Compound; Symmetry; Case; Method; Remark; Result
orthorhombic LaPtGa; Pnma, orthorhombic; r2SCAN-optimized geometry with lattice parameters b < a < c; r2SCAN + SOC; -; average Fermi velocity 3.82 ×10⁵ m/s
low quartz (SiO2); -; gallium–nitrogen defect pair (Ga_{Si}–N_{O}), charge -1, spin 1/2, about C1 symmetry, nucleus: Si with 3 O at 1.62 to 1.63 Å and 1 N at 1.69 Å, 1.69 Å from the atom with the most spin; DD-PBE0 on HSE06 geometries; -; N↑ − N↓ in the atom's Voronoi cell 0.018 electrons
isolated neutral Cr–Sr diatomic system; -; lowest electronic state found, relative to the separated-atom limit; scalar-relativistic ωB97M-V; not checked against measurements; "E_int at R = 0.6 Å 871.7 eV; E_int at R = 0.7 Å 519.1 eV; E_int at R = 0.8 Å 310.7 eV; E_int at R = 0.9 Å 188.8 eV; E_int at R = 1 Å 120.2 eV; E_int at R = 1.1 Å 76.79 eV"
an extra Zr atom in amorphous TaN; -; relaxed from the largest voids, mean over sites; DFT-r2SCAN; a learned potential made the glass; "electrons lost by Zr at the lowest-barrier hop's transition state (Bader analysis) 1.76 e; QTAIM atomic volume of Zr at the saddle point of the hop with the smallest migration barrier 13.3 Å³; Zr magmom at the transition state of the easiest hop 0.0 μ_B; shortest interatomic distance to Zr at the saddle point of the minimum-barrier jump 2.13 Å"
MoOI3 adsorbed on Mo(110) precovered with 14.3 Si per nm²; -; 1.12 nm² cell; RPBE//rev-vdW-DF2; the same calculation in rev-vdW-DF2 missed its lab check on clean surfaces; adsorption energy ΔE_ads (exothermic negative) -1.31 eV
tungstenite (WS2); P6_3/mmc, hexagonal; substitutional rhenium impurity at the tungsten site (Re_{W}); DFT-HSE06; -; emission FWHM at 300 K for hole capture in charge state 0 0.28 eV
a-In–Ga–Zn–O with cation ratio In:Ga:Zn = 1:1:4; -; "O atom (of a hydroxyl; neighbours Zn at 2.02 Å (which has 4 O), Zn at 2.09 Å (4 O), In at 2.27 Å (5 O); H at 0.982 Å; 0.98 Å from the defect) at an O vacancy holding two H (charge +2; as one H on metal and a hydroxyl; the missing O was bonded to 1 In and 3 Zn; nearest metals Zn at 1.9 Å, Zn at 2.0 Å, Zn at 2.4 Å, In at 2.6 Å and Ga at 3.1 Å)"; DFT-r2SCAN; "not checked against measurements; a learned potential made the glass; without the cell's charged background, about 0.2 eV higher per unit of positive charge; with the core hole its sign may differ"; "initial-state O 1s binding energy relative to the average for oxygen in the defect-free film 0.77 eV; initial-state O 1s core-level binding energy shift relative to the same atom in the defect-free structure 1.12 eV"
bare Cu(100); -; ordered monolayer of the alkyne C20H38 (R-C≡CH → RCC* + ½ H2, R = octadecyl), 4.51 molecules per nm², 2 per cell; BEEF-vdW on rev-vdW-DF2 geometries; not checked against measurements; "energy of reaction per attached molecule starting from the unfunctionalised substrate and the gas (negative if downhill) -1.65 eV; WF of the uncoated surface 4.73 eV"
TiN (100), bare; -; reaction SiMe3(OMe) → SiMe3* + OMe* (SiMe3(OMe) = methoxytrimethylsilane), 1.16 nm² supercell, gas pressure 10 Pa; transition-state theory on optB88-vdW//r2SCAN+rVV10; "r2SCAN+rVV10 missed its lab check on sticking probabilities; a higher saddle may lie on the way; no saddle was found; the path is probably at a poor site"; log₁₀ of the forward reaction rate per surface site (s⁻¹) at 250 °C, back reaction ignored 4.0
Cu(CH2N5)(H2O)5+ + CH2N5- = Cu(CH2N5)2(H2O)3 + 2 H2O (in aqueous solution); -; ligand, in any protonation state: 5-aminotetrazolate; r2SCAN-D4/SMD//B3LYP-D4 with no outer waters; "the same calculation in ωB97M-V/SMD missed its lab check; the method's mean absolute error on like measurements is 8.8 log units"; log stability constant (log₁₀ K) at 25 °C 8.3
amorphous oxide of In and Zn in the atomic ratio 1:5; -; "12 O atoms (those within 4 Å of the defect) at an O vacancy holding one H (charge -1; as H on metal; the missing O was bonded to 4 Zn; nearest metals Zn at 1.8 Å, Zn at 1.9 Å, Zn at 2.1 Å, Zn at 2.7 Å and Zn at 3.1 Å)"; DFT-r2SCAN; "not checked against measurements; a learned potential made the glass; it may ionize in a larger cell; metals trap two of the electrons, and in HSE06 such forms are almost never as stable as charge +1; without the cell's charged background, about 0.2 eV higher per unit of positive charge"; mean initial-state ΔEB(O 1s) relative to the same atoms with no defect -0.05 eV
the gas-phase dissociative electron attachment e⁻ + AlMe(acac) → Al(acac) + CH3⁻; -; acac: acetylacetonato; B2GP-PLYP-D3(BJ)//ωB97X-D3(BJ); not checked against measurements; minimum energy thermochemically required for the reaction at 0 K 1.94 eV